First-principles data

With BEEF-vdW, we obtain for ordered Rb0.5Li0.5Cl (Cmcm) a calculated minimum direct energy gap of 5.314 eV.
With r2SCAN+rVV10, we obtain for V2InN (P63/mmc) a calculated E_g of 0.0 eV.